Calculated properties

Within GFN1-xTB (tight binding), a two-dimensional (2D) nanosheet of ordered MoS0.5Se1.5 (-3% uniaxial strain along the shortest lattice vector) is found to have an energy relative to the unstrained cell of 7.358 meV/atom and a uniaxial stress, positive in tension of -2.538 N/m.
trigonal Co-Au-Cu-Sn compound Co2AuCu3Sn6 (space group P312, no. 149) (uniaxial strain ∥ [11-20]: +1.2%) was studied in PBEsol (remark: doubtful), where its energy relative to the unstrained cell equals 0.700 meV/atom.